GGA-PBEsol run on IrCo2Ga3 (space group P4/mmm), (110) surface, 4.1 Å film finished: DOS within ~0.2 eV of EF = 1.409 states/eV per atom, spin polarization near EF = -53.25 %, maximum spin magnetic moment on a single atom = 0.878 μ_B
GGA-PBEsol run on Ti5VN6(100) slab (space group C2/m), 6.3 Å film finished: DOS within ~0.2 eV of EF = 0.430 states/eV per atom